crystal & symmetry & case & method & remark & result & lab value \\
\hline
Ba2RuAlO6 & Fm-3m & - & HSE12 & not the ground state & calculated band gap 2.48 eV & - \\
ScSb2Se2S2Br & C2/m & +2% uniaxial strain along [010], other dimensions held & r2SCAN+rVV10 & - & calculated band gap 1.40 eV & - \\
Ag4Cu & I4/mmm & - & PET-OMat-S (machine-learned potential) & - & formation energy 0.04 eV per atom & - \\
CoPd & P4/mmm & - & r2SCAN meta-GGA & - & magnetic moment 1.19 μB per atom & CoPd (phase not stated): saturation moment per atom = 1.16 μB \\
Rh2PtSn & P4/mmm & - & r2SCAN meta-GGA & - & formation energy -0.33 eV per atom & - \\
Au8SF6 & R-3 & - & DFT (PBEsol) & - & lowest optical phonon at the zone centre (negative if imaginary) 13.89 cm⁻¹ & - \\
MgCdGe2As4 & I-4 & +2% strain along [100], no Poisson relaxation & DFT (PBEsol) & without LO-TO splitting & highest zone-center phonon 282 cm⁻¹ & - \\
Zn4OTe3 & P-43m & - & r2SCAN meta-GGA & - & calculated band gap 0.00 eV & - \\
KRb3Zn2Se4 & Cm & - & r2SCAN meta-GGA & - & volume 31.7 Å³ per atom & - \\
Au10InSn & C2/m & - & r2SCAN meta-GGA & - & density of states within about 0.4 eV of the Fermi level 0.290 states/eV per atom & - \\
W2TiMoSe8 & Pmm2 & - & r2SCAN meta-GGA & doubtful: it includes the strain energy of another functional's geometry & formation energy -0.75 eV per atom & - \\
ZnVGe & P4/nmm & - & r2SCAN+D3(BJ)-ATM & - & density of states within about 0.2 eV of the Fermi level 0.480 states/eV per atom & - \\